| Crystal | Space group | System | Functional | Remark | Result |
|---|---|---|---|---|---|
| orthorhombic Mg$_{3}$Cd$_{2}$O$_{5}$ | #71 | - | PBEsol | - | mean electron effective mass 0.25 m_e |
| SrPbGeO4 | P212121 | +1.5% biaxial strain in the (010) plane | PBE | - | energy relative to the unstrained cell 2.494 meV/atom; mean in-plane stress, positive in tension 1.828 GPa |
| orthorhombic Sn$_{3}$Ge$_{3}$Si$_{4}$ | #44 | - | GFN1-xTB (tight binding) | without LO-TO splitting | highest zone-center phonon frequency 399 cm-1 |
| monoclinic Sc$_{4}$InN$_{5}$ | #12 | - | PBE | - | hole mass (harmonic mean over directions) 0.524 m_e |